Q: What does r2SCAN give for RuZr6Te2 (P-62m)?
A: The ε_2^inter(0.5 eV) is 44, the ε_2^inter(0.75 eV) is 41, the ε_2^inter(1 eV) is 36, the ε_2^inter(1.25 eV) is 35, the ε_2^inter(1.5 eV) is 31 and the ε_2^inter(2 eV) is 23.

Q: What does r2SCAN give for In2Pd2Zr (Pmmn)?
A: The ε_2^inter(3 eV) is 13 and the ε_2^inter(5 eV) is 8.6.

Q: What does r2SCAN give for SnPd4Sr2Si3 (P-4m2)?
A: The ε_2^inter(0.5 eV) is 45, the ε_2^inter(0.75 eV) is 49, the ε_2^inter(1 eV) is 41, the ε_2^inter(1.25 eV) is 27, the ε_2^inter(1.5 eV) is 23 and the ε_2^inter(2 eV) is 11.

Q: What does r2SCAN+rVV10 give for Bi2La4Te (I-42d)?
A: The ε_2^inter(3 eV) is 9.5 and the ε_2^inter(5 eV) is 9.8.